Calculated properties

hydroxylated hexagonal La2O3(0001), with 10.0 OH per nm², reaction C4H9S* + H* → BuSH at a full inhibitor layer of butanethiol (bound by BuSH + OH* → C4H9S* + H2O; 5.8 per nm²), 1.20 nm² cell; r²SCAN+rVV10 (remark: the slab has a lower form; the surface has many forms, and lower ones may exist); Bader charge of the reacting O atom at the transition state -1.31 e; Bader charge of the reacting H atom at the transition state 0.27 e; Bader charge of the reacting S atom at the transition state -0.43 e
clean (0001) facet of Ru, reaction Ru(tmm)(CO)3 → Ru(tmm)(CO)3* (between the inhibitors; Ru(tmm)(CO)3 = tricarbonyl(trimethylenemethane)ruthenium) at a full inhibitor layer of (dimethylamino)dimethyl(octyl)silane (bound by SiMe2(nOct)(NMe2) → SiC12H28N* + ½ H2; 1.9 per nm²), less one molecule per cell,, 10 Pa gas pressure, 1.57 nm² cell; transition-state theory on r²SCAN+rVV10 (remark: not checked against measurements; from a constrained structure, not a true saddle; the reference layer relaxed to a lower form; the top may be a constrained point on the way into the layer; with estimated vibrations); log10 of the net rate per site in s⁻¹, ignoring competing reactions (150 °C) 4.1; log10 of the net rate per site in s⁻¹, ignoring competing reactions (250 °C) 3.5; log10 of the net rate per site in s⁻¹, ignoring competing reactions (350 °C) 2.9
a-HfO2 with a surface OH coverage of 6.7 per nm², trichloro(propyl)silane adsorbed, lateral cell area: 1.19 nm²; transition-state theory on ωB97M-V//r²SCAN+rVV10 (remark: not checked against measurements; includes a rearrangement of the surface; one patch of a glass that a learned potential made); Arrhenius activation energy of molecular desorption (250 °C) 0.91 eV; log10 of the rate constant of molecular desorption in s⁻¹ (150 °C) 8.0; log10 of the rate constant of molecular desorption in s⁻¹ (250 °C) 10.1; log10 of the rate constant of molecular desorption in s⁻¹ (350 °C) 11.5; log10 of the rate constant of molecular desorption in s⁻¹ (450 °C) 12.5
clean (110) facet of W, HfCl4 adsorbed on a full inhibitor layer of benzenethiol (bound by PhSH → C6H5S* + ½ H2; 2.0 per nm²), less one molecule per cell,, 10 Pa gas pressure, 1.48 nm² cell; transition-state theory on r²SCAN+rVV10 (remark: not checked against measurements; with estimated vibrations); log10 of the equilibrium fractional coverage by the intact molecule, ignoring reactions (250 °C) 0.0
TiN(111) surface with a full O monolayer at bulk-continuation N sites, one in three O present as O-H, reaction Ru(C6H6)(chd) → Ru(C6H6)* + chd (Ru(C6H6)(chd) = (benzene)(1,3-cyclohexadiene)ruthenium), 10 Pa gas pressure, 0.93 nm² cell; transition-state theory on r²SCAN+rVV10 (remark: this method missed its lab check on sticking probabilities; crowded by its periodic images; its electronic state is in doubt; with estimated vibrations); log10 of the prefactor of the reaction from the adsorbed state in s⁻¹ (250 °C) 13.3; log10 of the rate constant of the reaction from the adsorbed state in s⁻¹ (250 °C) -12.6
amorphous SiO2 with 4.1 OH per nm², reaction [C2H3O2]* + Mo(PhEt)2 → [C2H3O2]Mo(PhEt)* + PhEt (Mo(PhEt)2 = bis(ethylbenzene)molybdenum) at a full inhibitor layer of acetic acid (bound by AcOH + OH* → C2H3O2* + H2O; 3.4 per nm²), less one molecule per cell,, 1.45 nm² cell, gas at 10 Pa; transition-state theory on optB88-vdW//r²SCAN+rVV10 (remark: not checked against measurements; a structure isn't fully relaxed; from a constrained structure, not a true saddle; one patch of a glass that a learned potential made; the constraint may raise the top; the products lie above the transition state; the separated products may be too high; the slab has a lower form; with estimated vibrations); log10 of the net rate per site in s⁻¹, ignoring competing reactions (150 °C) -11.5; log10 of the net rate per site in s⁻¹, ignoring competing reactions (250 °C) -8.7; log10 of the net rate per site in s⁻¹, ignoring competing reactions (350 °C) -7.3
bare Cu(111), reaction Co(CO)3(NO) → Co(CO)3* + NO* at a full inhibitor layer of aniline (bound by aniline → C6H6N* + ½ H2; 5.4 per nm²), 1.48 nm² cell, gas at 10 Pa; transition-state theory on r²SCAN+rVV10 (remark: not checked against measurements; a structure isn't fully relaxed; a surface atom is drawn up, over an unknown barrier; from a constrained structure, not a true saddle; with estimated vibrations); log10 of the prefactor of the reaction from the adsorbed state in s⁻¹ (250 °C) 12.3; log10 of the rate constant of the reaction from the adsorbed state in s⁻¹ (250 °C) -41.7
non-crystalline Al2O3 with 7.2 OH nm⁻², on which O-H* + MoOF4 → O-MoOF3* + HF has taken place, reaction MoOF3* + H2 → MoHOF2* + HF, lateral cell area: 1.11 nm²; r²SCAN+rVV10 (remark: not checked against measurements; one patch of a glass that a learned potential made; the slab has a lower form); reaction energy (from the separated reactants to the adsorbed products) 1.11 eV; reaction energy (from the separated reactants to the separated products) 1.36 eV; desorption energy of the gaseous product 0.25 eV
O-MoOF3*-bearing amorphous MoO3 surface (4.1 OH per nm², representing native MoOx) formed by O-H* + MoOF4 → O-MoOF3* + HF, reaction MoOF3* + H2 → MoHOF2* + HF, 10 Pa gas pressure, 1.46 nm² cell; transition-state theory on optB88-vdW//r²SCAN+rVV10 (remark: not checked against measurements; from a constrained structure, not a true saddle; one patch of a glass that a learned potential made; the precursor's own reaction is doubtful; with estimated vibrations); log10 of the net rate per site in s⁻¹, ignoring competing reactions (150 °C) -12.9; log10 of the net rate per site in s⁻¹, ignoring competing reactions (250 °C) -9.7; log10 of the net rate per site in s⁻¹, ignoring competing reactions (350 °C) -7.5; log10 of the net rate per site in s⁻¹, ignoring competing reactions (450 °C) -5.9